Calculated properties

Task: estimate the PBEsol result for the (001) IrNi₂ surface (space group I4/mmm) (5.1 Å thick film).
Answer: workfunction 4.99 eV

Q: What does PBEsol give for the (112̄0) Hf₂AlN surface (space group R3̄m) (9.5 Å thick film)?
A: The near-Fermi-level density of states (DOS, window half-width ≈ 0.2 eV) is 0.414 states/eV per atom.

Q: What does EV93 give for a neutral cobalt-on-zinc antisite defect in Y₂CoZn (space group Fm3̄m) (32-atom simulation cell)?
A: The near-Fermi-level density of states (DOS, window half-width ≈ 0.4 eV) is 0.678 states/eV per atom, the spin polarisation of the electronic states near the Fermi level is 1.59 %, the net spin magnetisation per cell is 4.463 μ_B and the maximum site-projected spin moment is 1.239 μ_B.

Task: estimate the GAM result for a neutral boron interstitial defect in Ba₂Pt₃ZnSi₄ (space group P4̄m2) (30-atom simulation cell).
Answer: near-Fermi-level density of states (DOS, window half-width ≈ 0.4 eV) 0.421 states/eV per atom

Task: estimate the HSE06 result for a neutral molybdenum-on-tantalum antisite defect (site 3 of 4) in Ta₄NbMo₂C₇ (space group Cm) (supercell size: 42 atoms, reference: pure elements) (remark: doubtful: it includes the strain energy of another functional's geometry).
Answer: E_f 1.51 eV

Q: What does PBEsol give for the (110) surface of Ta2Ru (space group P4/mmm) (6.7 Å film)?
A: The workfunction is 4.61 eV.

Q: What does HSE06 give for the (110) Ba₂SrGa surface (space group P4/mmm) (8.7 Å thick film) (remark: doubtful: it includes the strain energy of another functional's geometry)?
A: The surface energy γ is 0.39 J/m2.

Task: estimate the LAK result for VTa₂Si₂ (space group P4/mbm) (remark: doubtful: it includes the strain energy of another functional's geometry).
Answer: formation energy from the elements -0.56 eV atom⁻¹

Q: What does SG4 give for ordered Sr₀.₅Ca₀.₅CuAs (space group P3̄m1)?
A: The theoretical Eg is 0.00 eV.

Q: What does SevenNet-0 (machine-learned potential) give for Co₃PtPd (space group R3m)?
A: The Voigt–Reuss–Hill shear modulus is 61.69 GPa, the E_Hill is 165.1 GPa, the elastic stiffness constant C11 is 301.4 GPa, the elastic stiffness constant C12 is 146.3 GPa, the elastic stiffness constant C13 is 95.19 GPa and the elastic stiffness constant C33 is 262.4 GPa.

Q: What does rev-vdW-DF2 give for Ge₂SbAsF₁₀ (space group P1) (remark: doubtful)?
A: The hole effective mass (harmonic mean over directions) is 4.958 m0.

Q: What does r2SCAN give for Mg₆BiSbN (space group F4̄3m)?
A: The cell volume per atom is 19.8 Å³/atom.